DFT results

CsF6NaTh [Amm2]; HSE06; net magnetic moment μ 0.00 μ_B/atom
CMn3Nb2Ta [Fdd2]; r2SCAN; net magnetic moment μ 0.32 μ_B/atom
Li2Si2O5 (lithium disilicate) [Ccc2]; PBEsol; net magnetic moment μ 0.00 μ_B/atom
GaLuO5Zn2 [P6_3/mmc]; r2SCAN; net magnetic moment μ 0.00 μ_B/atom
La2Si2Zn [P6_3/mmc]; r2SCAN; net magnetic moment μ 0.00 μ_B/atom
BPb3Zr5 [P6_3/mcm]; r2SCAN; net magnetic moment μ 0.00 μ_B/atom
LiNa2Sb [Cmcm]; PBE; net magnetic moment μ 0.00 μ_B/atom
NaLiBe2N2 [Aea2]; r²SCAN+rVV10; net magnetic moment μ 0.00 μ_B/atom
CrO5SiTi [C2/c]; r²SCAN+U; net magnetic moment μ 0.00 μ_B/atom
FeH2O4Sc [Cc]; r²SCAN+U; net magnetic moment μ 0.00 μ_B/atom
Cl6HgRbRh [Imma]; r²SCAN+rVV10; net magnetic moment μ 0.00 μ_B/atom
Co2NiB [I-4]; r2SCAN; net magnetic moment μ 0.83 μ_B/atom